First-principles data

Within HSE06, interstitial H near the interface of SiO2 on Si(001) (0.5 Å into the Si from interface 1, bonded to 2 Si at charge +1, bonded to 1 Si at charge -1) (remark: one site in one model; its depth differs with its charge; this method missed its lab check; includes rebonding) is found to have an E − Ev of Si for the vertical 0 → -1 transition of 1.28 eV, a Franck-Condon shift in the final state of the 0 → -1 charge transition of 0.44 eV and a mass-weighted distortion ΔQ (0/-1) of 7.1 amu^½ Å.